Computed values

Formula & Case & Method & Remark & Result \\
\hline
phosphorus impurity on the Si site at the C49 TiSi$_{2}$(010)/Si(001) interface & 1.69 × 10¹⁴ atoms per square centimeter & HSE06 & an idealized interface; the same calculation in r2SCAN failed its lab check & change in electron barrier height upon doping 0.09 eV \\
crystalline Zr$_{3}$Tl electrode on ZrO$_{2}$ & - & r2SCAN & a learned potential made the glass; this method failed its lab check & effective work function (EWF) 3.537 eV \\
Cd$_{0.5}$Mg$_{0.5}$S$_{0.625}$Se$_{0.375}$/InP interface, pseudomorphic on InP(110) & - & HSE06 + SOC & this method failed a lab check: barrier for electrons & electron barrier from the first layer into the second layer -0.185 eV \\
AlF$_{3}$(11$\bar{2}$0) grown on Ag(110) & - & r2SCAN+rVV10 & carriers leaked into the film; an idealized interface; this method failed its lab check & reciprocal of the frozen-ion interface capacitance per unit area 1.0 m²/F; interface contribution to EOT (frozen ions) 0.4 Å \\
NbRu(101)/Si(110) interface & - & r2SCAN+rVV10 with HSE06 band edges & this method failed a lab check: a barrier's change between two metals on one substrate & n-type Schottky barrier height 0.46 eV; p-type Schottky barrier height 0.65 eV \\
TaN on InP(001) & - & r2SCAN with HSE06 band edges & this method failed a lab check: a barrier's change between two contacts on one III–V crystal; this method failed a lab check: a barrier's change between two nitrides or other such compounds on Si or Ge & n-type Schottky barrier height 0.30 eV; p-type Schottky barrier height 1.03 eV \\
PdGa(110)/La$_{2}$SiO$_{5}$(100) interface & - & r2SCAN+rVV10 with HSE06 band edges & this method failed a lab check: a barrier's change between two metals on one substrate & n-type Schottky barrier height 2.73 eV; p-type Schottky barrier height 3.51 eV \\
crystalline Nb$_{3}$AlN$_{4}$ electrode on ZrO$_{2}$, with 7 interfacial O atoms per nm² & - & r2SCAN with HSE06 band edges & a learned potential made the glass; doubtful & p-type Schottky barrier height 3.196 eV \\